Computed values

* an O vacancy near the interface of amorphous La2O3 on amorphous SiO2, 1.6 Å into the amorphous SiO2 from interface 1, at a site bonded to 2 Si: HSE (remark: one site in one model; a metastable level; the defect moves or rebonds away from this site; a nearby site is lower; a lower state of another sort isn't counted; not converged with the cell's size; this method missed its lab check; includes rebonding) ε_vert(+1→+2) − E_VBM(a-La₂O₃) 0.26 eV, configuration coordinate displacement ΔQ for the +2/+1 transition 27.7 amu^½ Å
* an O vacancy near the interface of amorphous La2O3 on amorphous HfO2, 1.2 Å into the amorphous La2O3 from interface 1, at a site bonded to 1 Hf + 3 La: HSE (remark: one site in one model; the glass itself may hold the carrier; this method missed its lab check) ε_vert(0→-1) − E_VBM(a-La₂O₃) 4.93 eV, reorganization energy in the final charge state, q = 0 → -1 0.60 eV, ε_vert(-1→0) − E_VBM(a-La₂O₃) 3.58 eV, reorganization energy in the final charge state, q = -1 → 0 0.75 eV, configuration coordinate displacement ΔQ for the 0/-1 transition 4.6 amu^½ Å